Calculated properties

DFT-r2SCAN gives the (114) surface of BeSi3As2 (I-4m2) a surface formation energy of 1.23 J/m^2.
DFT-r2SCAN predicts that the (111) surface plane of Ni-Cu compound Ni₃Cu (Pm3̄m, cubic) has a surface formation energy of 1.98 J/m^2.
r2SCAN+rVV10 predicts that the (011) surface of Cs2(NO3)Cl (Pnma) has a surface formation energy of 0.21 J/m^2.
r2SCAN+rVV10 predicts that the (101̄4) surface plane of Na₂(N₃)Cl (R3̄m, rhombohedral) has a surface formation energy of 0.22 J/m^2.
DFT-r2SCAN gives the (110) surface of CdZnO2 (Pmn21) a surface formation energy of 0.87 J/m^2.
DFT-r2SCAN predicts that the (010) surface plane of HfW₂O₈ (hafnium tungstate) (C2/c, monoclinic) has a surface formation energy of 0.47 J/m^2.
DFT-r2SCAN predicts that the (111̄) surface plane of monoclinic Co₄Al₁₃ (C2/m, monoclinic) (treated as non-magnetic) has a surface formation energy of 1.43 J/m^2.
r2SCAN+rVV10 predicts that the (0001) surface plane of As₃N (R3̄m, rhombohedral) has a surface formation energy of 0.20 J/m^2.
DFT-r2SCAN predicts that the (100) surface plane of scandium gallium sulfide (Sc₄GaS₃) (Pm3̄m, cubic) has a surface formation energy of 0.76 J/m^2.
r2SCAN+rVV10 predicts that the (213) surface of Ag2CdGeTe4 (I-4) (remark: may be polar) has a surface formation energy of 0.46 J/m^2.
r2SCAN+rVV10 predicts that the (0001) surface plane of magnesium cadmium chloride (MgCdCl₄) (R3̄m, rhombohedral) has a surface formation energy of 0.10 J/m^2.
DFT-r2SCAN predicts that the (301) surface plane of aluminum telluride (Al₃Te₅) (P2₁/c, monoclinic) has a surface formation energy of 0.30 J/m^2.
r2SCAN+D4 gives the (11̄1) surface plane of SiB₂C₄SOClF₂₇ (P1, triclinic) a surface formation energy of 0.07 J/m^2.
DFT-r2SCAN predicts that the (100) surface of BaAg2O2 (I41/amd) (remark: may be polar) has a surface formation energy of 0.74 J/m^2.
DFT-r2SCAN gives the (331) surface plane of Sr-Al compound Sr₂Al₃ (Fdd2, orthorhombic) a surface formation energy of 0.71 J/m^2.
DFT-r2SCAN gives the (112̄0) surface plane of CaHf₃Pt₃CuSn₃Sb (R3m, rhombohedral) a surface formation energy of 1.64 J/m^2.